When La3Fe2Co6Ni (R-3m) is calculated with PBEsol, the net spin moment is 0.54 μB/atom.
When K2NiCoH6 (No. 164) is calculated with rev-vdW-DF2+SOC, the net spin moment is 0.10 μB/atom.